According to r²SCAN, a dilute Ga dopant in α-Zr in P6₃/mmc (remark: it replaces Zr) has a heat of solution from its element of -0.94 eV, a heat of solution at saturation of 0.64 eV, a change of volume of -10.9 Å³ per solute atom and a strongest binding with a neighbouring vacancy of 0.05 eV.